DFT results

formula & space group & case & method & result \\
\hline
luzonite-type InGa3P4 & No. 215 & electron carriers & HSE06 + spin-orbit coupling & Seebeck coefficient at 900 K (doping 1e+18 per cm³) -609 μV/K; Seebeck coefficient at 900 K (doping 1e+19 per cm³) -420 μV/K; Seebeck coefficient at 900 K (doping 1e+20 per cm³) -270 μV/K; Seebeck coefficient at 900 K (doping 1e+21 per cm³) -138 μV/K \\
SrSiTeO6 & No. 149 & - & DFT-r2SCAN & electron Frohlich coupling 2.36; electron polaron binding 155 meV; electron polaron mass 0.89 m_e; mean longitudinal polar phonon 64 meV \\